LDA run on cubic SnCo2Li (space group Fm-3m) finished: mean Fermi velocity = 3.060 10⁵ m/s
SCAN run on orthorhombic GaBNSb (space group Pmm2), at 1.5 GPa (remark: doubtful) finished: mean Fermi velocity = 7.831 10⁵ m/s
GGA-PBEsol run on cubic Co3Ir (space group Pm-3m) (remark: doubtful) finished: mean Fermi velocity = 2.820 10⁵ m/s, spin polarisation near the Fermi level = -27.40 %, largest spin moment on one atom = 1.593 μB
GGA-PBEsol run on CdCoO2 (space group R-3m), +3.6% biaxial strain in the (0001) plane finished: mean Fermi velocity = 0.572 10⁵ m/s, spin polarisation near the Fermi level = -98.54 %, largest spin moment on one atom = 2.517 μB
r²SCAN run on TaZrSi2 (space group R-3m), -2% biaxial strain in the (0001) plane (remark: doubtful) finished: mean Fermi velocity = 5.124 10⁵ m/s
GGA-PBEsol run on monoclinic S (sulfur) (space group C2/m) (remark: doubtful) finished: mean Fermi velocity = 5.802 10⁵ m/s
GGA-PBE run on cubic AlCoMo2 (space group F-43m), on the lattice of Cr2CoAl finished: mean Fermi velocity = 3.162 10⁵ m/s, largest spin moment on one atom = 0.000 μB
TPSS run on HfMoN2 (space group P-6m2) (remark: doubtful) finished: mean Fermi velocity = 2.793 10⁵ m/s
GGA-PBEsol run on hexagonal PtNi (space group P-6m2) (remark: doubtful) finished: mean Fermi velocity = 2.448 10⁵ m/s
MS2 run on L12 Ni3Ge (space group Pm-3m) finished: mean Fermi velocity = 1.757 10⁵ m/s
revTPSS run on B2 IrAl (space group Pm-3m), at 4 GPa finished: mean Fermi velocity = 4.157 10⁵ m/s
GGA-PBEsol run on tetragonal Nb2CN (space group P4/mmm), +2.25% shear strain between [110] and [001] finished: mean Fermi velocity = 7.942 10⁵ m/s, energy relative to the unstrained cell = 2.455 meV/atom, shear stress = 3.269 GPa
MS2 run on simple cubic antimony finished: mean Fermi velocity = 15.92 10⁵ m/s
GGA-PBE run on EuMnO2 (space group R-3m), +1% biaxial strain in the (0001) plane (remark: not the ground state) finished: mean Fermi velocity = 1.269 10⁵ m/s, largest spin moment on one atom = 6.461 μB, energy relative to the unstrained cell = 1.638 meV/atom, mean in-plane stress, positive in tension = 1.945 GPa
GGA-PBE run on hexagonal SnIn (space group P6_3/mmc) (remark: doubtful) finished: mean Fermi velocity = 9.887 10⁵ m/s, energy relative to the Cmme structure = 77.29 meV/atom
optB88-vdW run on CsCl-type CoAl finished: mean Fermi velocity = 2.938 10⁵ m/s
r²SCAN run on As (space group Pm-3m) finished: mean Fermi velocity = 16.79 10⁵ m/s
LDA run on hexagonal Zn2Na (space group P6/mmm), at 4 GPa (remark: doubtful) finished: mean Fermi velocity = 9.436 10⁵ m/s
WC run on CuAu3 (space group Pm-3m) finished: mean Fermi velocity = 9.340 10⁵ m/s
AM05 run on cubic Ag3Pt (space group Pm-3m) finished: mean Fermi velocity = 8.183 10⁵ m/s
LDA (VWN) run on AuZn3 (space group Pm-3m) finished: mean Fermi velocity = 12.03 10⁵ m/s
r²SCAN run on cubic Ti2Ni (space group Fm-3m) (remark: doubtful) finished: mean Fermi velocity = 2.150 10⁵ m/s
GGA-PBE run on AgAl3 (space group Cmmm), on the lattice of CuAl3 (remark: doubtful) finished: mean Fermi velocity = 10.26 10⁵ m/s
LDA run on cubic GdBa (space group Pm-3m), +2% biaxial strain in the (001) plane, other dimensions held finished: mean Fermi velocity = 1.300 10⁵ m/s, largest spin moment on one atom = 6.817 μB, energy relative to the unstrained cell = 3.680 meV/atom, mean in-plane stress, positive in tension = 0.739 GPa